Crystal	Case	Theory	Remark	O K-edge absorption threshold (taken at a cross-section of 0.25 Mb) [eV]	Center of gravity of the O K-edge absorption from 528 to 548 eV [eV]	O K-edge NEXAFS peak position (1st of 2) [eV]	O K-edge absorption peak energy (2nd of 2 peaks) [eV]
indium zinc oxide (amorphous, 1 In per 2 Zn)	O atom (neighbours Zn at 1.99 Å (which has 4 O), In at 2.14 Å (6 O), In at 2.17 Å (6 O), In at 2.17 Å (5 O)), undefected host, quenched structure no. 1, broadening width 1 eV, energies corrected to reproduce the experimental peak in ZnO	LAK with a full core hole on r2SCAN geometries	such values missed their lab check; a learned potential made the glass	531.79	538.48	534.5	538.6
indium gallium oxide (amorphous, 2 In per 1 Ga)	mean spectrum of 64 random O atoms, pristine, broadened by 1 eV, energies aligned to the experimental peak of ZnO	r2SCAN with half a core hole	such values missed their lab check; a learned potential made the glass	531.72	538.65	533.8	538.5